Simulation summary

Co4 Hf3 Si4 (space group #71) was studied in r²SCAN, where its ρ equals 9.73 g cm⁻³, its decomposition energy ΔE$_{d}$ (compound minus competing phases) equals 14 meV atom⁻¹, its E$_{coh}$ equals 5.89 eV/atom and its electronic DOS g(E$_{F}$) equals 0.44 per eV per atom.
TcNi (space group P4/mmm) was studied in r²SCAN, where its ρ equals 10.54 g cm⁻³, its decomposition energy ΔE$_{d}$ (compound minus competing phases) equals 127 meV atom⁻¹, its E$_{coh}$ equals 5.41 eV/atom and its electronic DOS g(E$_{F}$) equals 0.94 per eV per atom.
beta-V$_{2}$O(PO$_{4}$) (space group #141) was studied in r²SCAN, where its ρ equals 3.94 g cm⁻³, its decomposition energy ΔE$_{d}$ (compound minus competing phases) equals -2 meV atom⁻¹, its E$_{coh}$ equals 5.91 eV/atom and its electronic DOS g(E$_{F}$) equals 0.13 per eV per atom.
Within r²SCAN, Co6 Ge1 Mn5 (space group #71) is found to have a ρ of 8.45 g cm⁻³, a decomposition energy ΔE$_{d}$ (compound minus competing phases) of 46 meV atom⁻¹, an E$_{coh}$ of 4.20 eV/atom and an electronic DOS g(E$_{F}$) of 0.53 per eV per atom.